* Fe3CdAlB3 in Cmcm: DFT-r2SCAN site magnetic moment (max.) 1.56 μ_B, magnetic polarization J 0.61 T, magnitude of the spin polarisation P at the Fermi energy 46 %, energy by which FM order is favored over the best competing order 5 meV per magnetic atom